{"compound": "CdSn4Se5", "space_group": "I4/m", "system": "(100) surface, 9.3 Å film", "method": "WC", "ionization potential (IP) [eV]": 4.45}
{"compound": "SnSi₇C₂", "space_group": "Cm, #8", "system": "neutral Si vacancy defect (Vac_{Si}) (site 7 of 7), 30-atom cell, from the pure elements", "method": "r²SCAN", "energy of formation [eV]": 2.46}
{"compound": "Co6Cu", "space_group": "C2/m", "method": "HSE", "DOS within ~0.4 eV of EF [states/eV per atom]": 0.305, "spin polarisation near the Fermi level [%]": -32.71, "maximum site-projected spin moment [Bohr magnetons]": 2.113}
{"compound": "CoNiCu2", "space_group": "P-6m2", "system": "(11-20) surface, 4.9 Å film", "method": "PBEsol+DMFT", "maximum dynamically screened moment of a d shell in the paramagnetic state [Bohr magnetons]": 1.635, "max. d-shell μ_inst [Bohr magnetons]": 1.855, "quasi-particle mass in units of the bare band mass": 4.145}
{"compound": "KAuCl4", "space_group": "P21/c", "system": "(001) surface, 18.1 Å film", "method": "r²SCAN", "E_surf [J m⁻²]": 0.13}
{"compound": "La₂ScTe₂S₂(100) slab", "space_group": "I4/mmm, #139", "system": "4.8 Å film", "method": "LDA", "WF [eV]": 3.78}
{"compound": "InGaAlTe₃", "space_group": "Cm, #8", "method": "HLE17", "calculated E_gap [eV]": 1.54}
{"compound": "GeSi₂", "space_group": "P2/m, #10", "system": "Al replacing Si (Al_{Si}) (next to 2 Ge and 2 Si), 1 in 16", "method": "HSE", "calculated widest DOS gap near the Fermi level EF [eV]": 0.692, "calculated energy separation between the highest filled and lowest empty states [eV]": 0.000}
{"compound": "Sr₃Al₂Ge₂(010) slab", "space_group": "Immm, #71", "system": "12.0 Å film", "method": "r²SCAN", "WF [eV]": 3.40}
{"compound": "Pb₂SnSSe₂(11-20) slab", "space_group": "P-3m1, #164", "system": "4.2 Å film", "method": "HSE", "electron affinity (EA) [eV]": 3.07}
{"compound": "NiTeO₄(110) slab", "space_group": "Imma, #74", "system": "4.3 Å film", "method": "HISS", "remark": "not the ground state; doubtful: it includes the strain energy of another functional's geometry", "E_surf [J m⁻²]": 0.79}
{"compound": "rhodium(III) oxide(II)", "system": "(100)-oriented surface, 14.5 Å film", "method": "HSE", "mean nearest-neighbour distance [angstrom]": 1.980, "separation of the film's two opposite outermost atomic planes [angstrom]": 12.93, "shortest nearest-neighbor distance [angstrom]": 1.952}
{"compound": "Y₆BSe₃S₂(010) slab", "space_group": "C2/m, #12", "system": "11.7 Å film", "method": "HSE", "remark": "doubtful: it includes the strain energy of another functional's geometry", "E_surf [J m⁻²]": 0.92}
{"compound": "CaPdPtGe₂", "space_group": "I-4m2, #119", "method": "r2SCAN+SOC", "DOS within ~0.2 eV of EF [states/eV per atom]": 0.489}
{"compound": "SnGe5Si2", "space_group": "P3m1", "system": "As substituting for Si (site 4 of 4), 1 in 12", "method": "r²SCAN", "substitutional energy [eV]": 0.47}
{"compound": "Ca₄RhAu₃(10-10) slab", "space_group": "R-3m, #166", "system": "7.2 Å film", "method": "HSE", "remark": "doubtful: it includes the strain energy of another functional's geometry", "E_surf [J m⁻²]": 0.74}